According to SevenNet-0+D3(BJ) (machine-learned potential), the (10-10) surface of CsVI3 (cesium vanadium iodide) (P6_3/mmc) (13.8 Å thick) (remark: not the ground state) has a surface energy of 0.15 J m⁻².
At the r2SCAN level, Mn substituting for Co (next to 3 Ga and 6 Zr) in Zr3Co2Ga4 (P-6) (1 in 6) shows a lattice parameter a of 6.923 Å, a c of 3.489 Å, a mean distance between the dopant and its 9 nearest neighbours of 2.644 Å and a per-atom volume change ΔV/V0 of 0.442 %.
At the r2SCAN level, In2Al2BAs3P2 (Cm) (remark: doubtful) shows a hole effective mass mh* harmonically averaged over directions of 0.344 mₑ.
At the GAM level, a substitutional C impurity at the N site (site 3 of 8) in Hf3Zr2V3N8 (hafnium zirconium vanadium nitride) (R3m) (12.5% C-doped) (remark: doubtful: the cell's symmetry or starting geometry may have kept it from a lower structure) shows a density of states within about 0.4 eV of the Fermi energy of 0.580 states/eV per atom.
According to WC, the (101) surface of AuCuIn4 (P4/mmm) (14.8 Å film) has a density of states within about 0.2 eV of the Fermi energy of 0.393 states/eV per atom.
At the vdW-DF-cx level, Lu2Sc4Zn5Si (lutetium scandium zinc silicide) (C2/m) shows a calculated electronic band gap of 0.00 eV.
At the PET-OMat-S (machine-learned potential) level, a neutral Zn-on-Al antisite in intermetallic Ca5Zn2Al (Fmmm) (relative to the pure elements, supercell of 32 atoms) shows a defect formation energy of 0.06 eV.
At the vdW-DF2 level, Al2SbBi (110) (I-42d) (13.3 Å thick) shows an electron affinity χ of 3.82 eV.
At the LAK level, Mg7TiH16 (magnesium titanium hydride) (Fm-3m) (remark: doubtful) shows a spin polarization near the Fermi level of -43.41 %.
At the r2SCAN+rVV10 level, a substitutional Cu impurity at the Ir site in intermetallic Ir3In7 (Im-3m) (substituted fraction x = 1/12) (remark: doubtful: the k-mesh, or the interpolation on it, may be too coarse) shows a substitution energy of -0.12 eV.
According to PBEsol, MgCd7Se4Te4 (Cm) (middle pair) (remark: doubtful: the cells may differ in a second way, such as a distortion that only some of them made, so their differences needn't come from the stated change) has an energy of the pair relative to the two isolated defects of 0.099 eV.
According to LDA, a neutral Y vacancy defect (site 4 of 4) in intermetallic Y5Ga3 (C2/m) (32-atom supercell, Y-rich conditions) (remark: doubtful: it includes the strain energy of another functional's geometry) has a defect formation energy of 2.87 eV.
According to optPBE-vdW, the neutral Zr self-interstitial in Al4HfZr2C6 (aluminum hafnium zirconium carbide) (R-3m) (supercell of 52 atoms) has a density of states within about 0.4 eV of the Fermi energy of 0.075 states/eV per atom.
At the r2SCAN level, Zr3FeAl3Si2 (zirconium iron aluminum silicide) (P-62m) shows a mean atomic volume of 16.5 Å³ per atom.
According to r2SCAN+D3(BJ), the neutral Cu self-interstitial in intermetallic LaCu2Zn2 (I4/mmm) (relative to the pure elements, supercell of 25 atoms) has a defect formation energy of 0.84 eV.
At the r2SCAN level, the neutral F interstitial in alpha-boric oxide (supercell of 45 atoms) shows a net magnetic moment of the simulation cell (spin only) of 1 μB and a largest atomic spin magnetic moment of 0.509 μB.
At the r2SCAN level, a neutral La-on-Al antisite (4-fold site) in intermetallic La2AuZn4Al3 (P-4m2) (supercell of 30 atoms) shows a density of states within about 0.4 eV of the Fermi energy of 0.401 states/eV per atom.
According to r2SCAN, a neutral Mg vacancy in MgPb2SSe2 (P3m1) (24-atom cell) has an average outward displacement of the defect's nearest neighbors of 0.181 Å and a maximum host-atom displacement of 0.281 Å.
According to HSE06, Sc substituting for Ta in Ta2VRh (P42/mmc) (1 in 16) has a substitution energy of 0.40 eV.
According to PBEsol, AgAsO3 (C2/m) (remark: without LO-TO splitting) has a highest Γ-point phonon frequency of 709 cm^-1.
According to r2SCAN, intermetallic Sc4Ni5Zn (P4/mmm) has a lattice parameter a of 3.123 Å, a c of 15.15 Å, a ρ_calc of 6.053 g/cc, an average distance from each atom to its closest neighbor of 2.653 Å and a shortest nearest-neighbor distance of 2.514 Å.
At the r2SCAN-L level, Hf4PdPtNi2Si4 (Pm) shows a hole effective mass mh* harmonically averaged over directions of 0.630 mₑ and a mixing enthalpy with respect to R3m Hf2PtNiSi2 and R3m Hf2PdNiSi2 of 0.337 meV/atom.
According to r2SCAN, a substitutional Te impurity at the Sb site (10-fold site) in RbKAuSb (rubidium potassium gold antimonide) (Amm2) (substituted fraction x = 1/8) has a unit-cell edge length b of 10.71 Å.
According to r2SCAN, Cs2PaF7 (cesium protactinium fluoride) (C2/c) has a calculated Eg^dir of 4.611 eV.
At the optB88-vdW level, intermetallic Ru3Ir2NiAl2 (110) (P4/mmm) (9.6 Å thick) shows an E_vac − EF of 4.94 eV.
According to r2SCAN+rVV10+SOC, a sheet of Hf2SnSe6 (P-31m) (1 layer) has an energy of cleavage of 0.28 J m⁻².
According to r2SCAN+D3(BJ), InAlO3 (indium aluminum oxide) (Cmc2_1) has a conduction-band effective mass of 0.32 mₑ.
At the HISS level, a neutral O vacancy (next to 2 Cd, 1 Mg and 1 Zn) in Mg2CdZnO4 (Cm) (32-atom cell) shows a calculated largest eigenvalue gap in the neighborhood of the Fermi level of 2.474 eV and a calculated highest occupied to lowest unoccupied eigenvalue gap of 2.474 eV.
According to optB88-vdW, the (110) surface of ZrTi2V2N5 (zirconium titanium vanadium nitride) (I4/mmm) (8.5 Å thick) (remark: doubtful: it includes the strain energy of another functional's geometry) has a surface energy of 1.40 J m⁻².
At the PBEsol+DMFT level, the (11-20) surface of ZrCrAlC (P-6m2) (6.1 Å film) shows a maximum dynamically screened moment of a d shell in the paramagnetic state of 1.761 μB and a largest instantaneous d-shell moment m_inst of 2.550 μB.
At the PET-MAD-S 1.6 (machine-learned potential) level, La4H11F (Cm) shows a polycrystalline shear modulus in the Voigt-Reuss-Hill approximation of 41.61 GPa, an isotropic Young's modulus in the Voigt–Reuss–Hill (VRH) scheme of 102.4 GPa, a highest Γ-point phonon frequency of the simulation cell of 1239 cm^-1, a mixing enthalpy with respect to P63/mmc LaF3 and P63/mmc LaH3 of 9.600 meV/atom, a Poisson's ratio (Hill) of 0.231 and a vL (polycrystal) of 4.938 km/s.
At the r2SCAN level, Hg substituting for In (5-fold site) in Sr3In7Ga4 (P-1) (1 in 14) shows a lattice parameter a of 4.642 Å, a unit-cell edge length b of 9.100 Å, a c of 9.393 Å, a mean distance between the dopant and its 5 nearest neighbours of 2.824 Å and a per-atom volume change ΔV/V0 of -0.549 %.